Computed values

Si2CGe [P-6m2, hexagonal] by HSEsol → calculated band gap Eg 0.00 eV
Pt2GeSi [Pmc21] by GGA-PBE → average volume per atom 16.2 Å³/atom
Cs2KInI6 [Fm-3m, cubic], under biaxial strain of +1.2% in the (001) plane by MACE-MPA-0 (machine-learned potential) → elastic strain energy 1.019 meV atom⁻¹, ⟨σ∥⟩ (tension positive) 0.260 GPa
InGaAl2S5O [P1, triclinic], under biaxial strain of +3% in the (001) plane by HSE → calculated band gap Eg 2.00 eV
Li2TaO2 [P-3m1], +4.5% shear strain between [010] and [100] by PET-OMAD-S (machine-learned potential) → elastic strain energy 2.032 meV atom⁻¹, shear stress 1.702 GPa
La2BiAlO6 [P-6m2, hexagonal] by mBJ → orientationally averaged effective hole mass (harmonic average) 1.134 m0
In8SeSTe6 [Cmm2, orthorhombic], uniaxial strain ∥ [001]: +3%, transverse dimensions constant by PBE0 → calculated band gap Eg 1.25 eV
BaSrTi2O6 [R3m], -2% biaxial strain in the (0001) plane by PBEsol+U → conduction-band effective mass 0.67 m0
TlBiSeTe [R3m], -3% biaxial strain in the (0001) plane by GGA-PBEsol → average volume per atom 30.5 Å³/atom
CdZnSeTe [Pmm2, orthorhombic], under biaxial strain of -0.8% in the (100) plane by BLYP+D3 → average volume per atom 28.9 Å³/atom
ZrTi3O8 [P2/m, monoclinic], +3% (100) biaxial strain, out-of-plane dimension fixed by GGA-PBEsol (remark: doubtful) → conduction-band effective mass 0.99 m0
wurtzite AlN by HSEsol → calculated lowest direct band-gap energy E_dir 5.500 eV [expt.: band gap 6.2 eV (2H, 300 K)]